At the PBE+rVV10L level, a 2D sheet of InGaSe₂ (remark: doubtful: it includes the strain energy of another functional's geometry) shows a heat of formation of -0.46 eV per atom.

According to PET-OMat-S (machine-learned potential), InGaAs₂ (space group P3m1) has a heat of formation of -0.25 eV per atom.

According to LDA, TaNi3 (space group Pmmn) (remark: doubtful: it includes the strain energy of another functional's geometry) has a heat of formation of -0.36 eV per atom.

According to GGA-PBE, In₄GaPAs₄ (space group Imm2) (remark: doubtful: it includes the strain energy of another functional's geometry) has a heat of formation of -0.24 eV per atom.

In experiments on InSe (R3m), the formation enthalpy is -118 kJ/mol, or -0.6115 eV/atom (rhombohedral, 298 K). At the PBE+D3(BJ) level, 3R-indium(II) selenide shows a heat of formation of -0.48 eV per atom.

According to PBE+D3(BJ), Cd3Mg3Zn2S5Se3 (space group Cm) (remark: doubtful: it includes the strain energy of another functional's geometry) has a heat of formation of -0.93 eV per atom.

According to PET-OMAD-S (machine-learned potential), Al₃PAs₂ (space group I4̄m2) has a heat of formation of -0.47 eV per atom.

At the GGA-PBEsol level, GaAl₄As₅ (space group Imm2) shows a heat of formation of -0.41 eV per atom.

At the SevenNet-l3i5 (machine-learned potential) level, NbSiC₂ (space group P3m1) shows a heat of formation of 0.05 eV per atom.

According to PET-OMAD-S (machine-learned potential), tungsten digermanide (space group I4/mmm) has a heat of formation of -0.03 eV per atom.

According to GGA-PBEsol, TiMoP (space group Pmn2₁) has a heat of formation of -0.89 eV per atom.

At the GGA-PBE level, Sc₃In₂GaN₆ (space group C2/m) shows a heat of formation of -0.75 eV per atom.

At the GGA-PBEsol level, BaCu2PAs (space group I4mm) shows a heat of formation of -0.54 eV per atom.

According to PBE+D3(BJ), 1T-titanium(IV) selenide (space group P3̄m1) has a heat of formation of -1.12 eV per atom.

According to optB88-vdW, Pt₆GeGaSi (space group P6̄) has a heat of formation of -0.39 eV per atom.

According to GGA-PBEsol, TaGe₂Sb (space group R3m) has a heat of formation of 0.18 eV per atom.